At the transition-state theory on r2SCAN+rVV10 level, (cyclopentadienyl)tris(dimethylamido)hafnium adsorbed on a full inhibitor layer of HCOOH (bound by HCOOH + OH* → CHO2* + H2O; 6.7 per nm²) on amorphous HfO2 surface bearing 6.7 OH groups per nm² (1.19 nm² supercell) (remark: not checked against measurements; one patch of a glass that a learned potential made; with estimated vibrations) shows an Arrhenius activation energy of molecular desorption at 250 °C of 0.94 eV, a base-10 logarithm of the Arrhenius A factor for non-dissociative desorption in s⁻¹ at 250 °C of 19.1, a common logarithm of k_des in s⁻¹ for the molecularly adsorbed species leaving intact at 150 °C of 7.9, a common logarithm of k_des in s⁻¹ for the molecularly adsorbed species leaving intact at 250 °C of 10.1 and a common logarithm of k_des in s⁻¹ for the molecularly adsorbed species leaving intact at 350 °C of 11.5.